formula, case, theory, mean length of the stretching bonds [Å]
α-cristobalite SiO2(101) with 4.9 single silanols per nm², "band of the O-H stretch of hydrogen-bonded OH bonded to Hf and Si (one mode per cell) at the reacting site before the step O-HfBr3* + H2S → O-HfBr2(SH)* + HBr (earlier: HfBr4 binds at O-H and loses Br as HBr), 1.6 nm² cell", DFT-PBEsol, 0.999